[r2SCAN+rVV10] monoclinic BaCa2SnBr8 (space group P2/m, monoclinic): hole mass 14° off [10−1] = 0.64 m₀, m_h* along b = 2.5 m₀, hole mass 16° off [101] = 2.5 m₀
[r2SCAN+rVV10] monoclinic YIn3Np2Te6 (space group C2/m, monoclinic): Np spin moment magnitude (with SOC) = 3.69 Bohr magnetons
[r2SCAN+rVV10] tetragonal La5IrSe4 (space group I4/mmm, tetragonal): lightness (L*) = 57, a* = -3, b* (CIELAB color) = 1, metric chroma C*_ab = 3
[r2SCAN shifted to the HSE06 gap] LaBiCu2O2Te2 (space group P4mm): calculated absorption onset relative to the band gap = 0.08 eV, photon energy hν at the 10 per micron onset of direct absorption = 1.90 eV, coefficient of direct absorption for 589 nm light = 14 per μm, photovoltaic efficiency limit of a 0.5 μm film from direct optical transitions = 20.4 %
[r2SCAN+U+rVV10] FeAl2I8 (space group C2/m): nearest-neighbour bond length d(Al–I) = 2.50 Å, nearest-neighbour bond length d(Fe–I) = 2.85 Å
[r2SCAN] tetragonal Ta2WB2 (space group P4/mbm, tetragonal) (remark: metallic, and in good metals electrons carry most of the heat): electronic thermal conductivity from the Wiedemann–Franz law at room temperature = 37 W m-1 K-1, bulk modulus divided by modulus of rigidity = 1.37, longitudinal elastic wave velocity (v_l) = 6.24 km s⁻¹, transverse sound velocity = 3.80 km s⁻¹, average acoustic velocity = 4.20 km s⁻¹, Debye temperature = 543 K, κ_L,min = 1.5 W m-1 K-1
[r2SCAN] Y4Rh2Ir (space group R-3m): unscreened plasma energy of the conduction electrons = 3.63 eV, minimum Drude plasma frequency over polarization directions = 3.56 eV, ħω of the lowest plasmon = 11.20 eV, −ε′/ε″ (633 nm) = 0.37, solar absorptance α_s (opaque) = 44 %, daylight transmittance of a 10 nm film = 35 %
[r2SCAN] rhombohedral Mg4IrPd2 (space group R-3m, rhombohedral): resistivity × MFP, worst axis = 17.2 ×10⁻¹⁶ Ω m²
[r2SCAN+U] monoclinic KUTiO5 (space group C2/c, monoclinic): distance to the convex hull = 34 meV atom⁻¹, density ρ = 5.11 g cm⁻³
[r2SCAN] rhombohedral Zr3MoAl8 (space group R3m, rhombohedral): ΔH_f = -0.45 eV per atom
[r2SCAN] monoclinic NaTlMg2Cl8 (space group P2/m, monoclinic): volume per atom = 23.8 Å^3/atom
[r2SCAN] tetragonal VNiZn2 (space group P4/mmm, tetragonal): magnitude of the Ni quadrupole coupling constant = 8.87 MHz, position of the highest-frequency peak in the nickel NQR spectrum = 4.44 MHz, principal EFG component V_zz at the Zn site = -3.35 ×10²¹ V/m², η_Q(Zn) = 0.00, magnitude of the Zn quadrupole coupling constant = 9.88 MHz, position of the highest-frequency peak in the zinc NQR spectrum = 2.96 MHz
[r2SCAN] rhombohedral ordered SrMg1.5Zn0.5 (space group R-3m, rhombohedral): calculated band gap = 0.00 eV
[r2SCAN+U] Ba2CrO4 (space group P21/m): distance to the convex hull = 76 meV atom⁻¹, density ρ = 5.40 g cm⁻³
[r2SCAN+rVV10] orthorhombic BiMnSe2Br (space group Pnma, orthorhombic): spacing between the uppermost valence band and the next one of like spin = 0.00 eV
[r2SCAN shifted to the HSE06 gap] trigonal RbY(SO4)2 (space group P-3, trigonal): refractive index for 589 nm light polarised normal to the c axis = 1.56, real part of the refractive index for E ∥ c at 589 nm = 1.57